DFT results

Ca<sub>3</sub>Ni<sub>6</sub>PtC<sub>2</sub> (R-3m, No. 166) was studied in r²SCAN, where its volume equals 13.4 Å³ per atom.
Ta3Cr8Al (P3m1) was studied in r²SCAN, where its volume equals 13.4 Å³ per atom.
Within r²SCAN, NbNiPd (Pmmn) is found to have a volume of 14.3 Å³ per atom.
Th<sub>3</sub>PN<sub>3</sub> (R-3, No. 148) was studied in r²SCAN, where its volume equals 21.2 Å³ per atom.
Na<sub>4</sub>LiAt<sub>5</sub> (R-3m, No. 166) was studied in r2SCAN+rVV10, where its volume equals 34.5 Å³ per atom.
Sc<sub>5</sub>In<sub>4</sub> (P6<sub>3</sub>/mcm, No. 193) was studied in r²SCAN, where its volume equals 23.0 Å³ per atom.
YRhIr2B (P4/mmm) was studied in r²SCAN, where its volume equals 14.7 Å³ per atom.
Within r²SCAN, Rb<sub>6</sub>CrF<sub>12</sub> (P-1, No. 2) is found to have a volume of 20.5 Å³ per atom.
MnRuRhSn (F-43m, No. 216) was studied in r²SCAN, where its volume equals 15.2 Å³ per atom.
Sc<sub>4</sub>C<sub>2</sub>BiSb (P-6m2, No. 187) was studied in r²SCAN, where its volume equals 18.4 Å³ per atom.
Ba<sub>2</sub>PuTcO<sub>6</sub> (Fm-3m, No. 225) was studied in r²SCAN, where its volume equals 15.0 Å³ per atom.
Within r²SCAN, CrCo<sub>2</sub> (Cmcm, No. 63) is found to have a volume of 11.1 Å³ per atom.
RaSc2F8 (C2) was studied in r²SCAN, where its volume equals 15.5 Å³ per atom.
NaPmCr2O8 (I-4m2) was studied in r²SCAN, where its volume equals 13.8 Å³ per atom.
Within r2SCAN+rVV10, KYNb<sub>6</sub>Br<sub>18</sub> (R3, No. 146) is found to have a volume of 28.1 Å³ per atom.
Within r2SCAN+U, ZnMnP<sub>2</sub>O<sub>7</sub> (P2<sub>1</sub>/c, No. 14) is found to have a volume of 11.4 Å³ per atom.
Mg<sub>5</sub>Ag<sub>6</sub>Ga (Immm, No. 71) was studied in r²SCAN, where its volume equals 17.7 Å³ per atom.
Within r²SCAN, Ca<sub>3</sub>Cu<sub>3</sub>Zn (Cmcm, No. 63) is found to have a volume of 21.5 Å³ per atom.
Ni<sub>3</sub>InAs (Pbcm, No. 57) was studied in r²SCAN, where its volume equals 13.7 Å³ per atom.
NaNi2IO6 (R3) was studied in r2SCAN+U, where its volume equals 11.1 Å³ per atom.
Within r²SCAN, La<sub>2</sub>ScPt<sub>2</sub> (P4/mbm, No. 127) is found to have a volume of 24.9 Å³ per atom.
Within r2SCAN+rVV10, TiTeS (P2<sub>1</sub>/m, No. 11) is found to have a volume of 24.3 Å³ per atom.
MgAl<sub>2</sub>I<sub>8</sub> (C2/m, No. 12) was studied in r2SCAN+rVV10, where its volume equals 39.4 Å³ per atom.
Within r²SCAN, LuAM (LuAM) is found to have a volume of 12.8 Å³ per atom.
YCuZnAl<sub>2</sub> (I4mm, No. 107) was studied in r²SCAN, where its volume equals 17.6 Å³ per atom.
Within r²SCAN, Mn<sub>3</sub>Fe<sub>2</sub>Ge<sub>3</sub> (P6<sub>3</sub>/mcm, No. 193) is found to have a volume of 13.7 Å³ per atom.
Rb2Pu2O5 (P4/mmm) was studied in r2SCAN+U, where its volume equals 18.9 Å³ per atom.
Within r²SCAN, YAu<sub>3</sub> (Pm-3n, No. 223) is found to have a volume of 20.0 Å³ per atom.
Within r²SCAN, Ag<sub>2</sub>ZnGa<sub>3</sub> (Pmm2, No. 25) is found to have a volume of 17.4 Å³ per atom.
Within r²SCAN, CsAc<sub>2</sub>PtO<sub>5</sub> (P4/mbm, No. 127) is found to have a volume of 17.6 Å³ per atom.
Within r²SCAN, ScMg<sub>3</sub>Au<sub>2</sub> (Pmc2<sub>1</sub>, No. 26) is found to have a volume of 19.8 Å³ per atom.
Cs<sub>2</sub>YbCdBi<sub>2</sub> (P-4m2, No. 115) was studied in r2SCAN+rVV10, where its volume equals 39.9 Å³ per atom.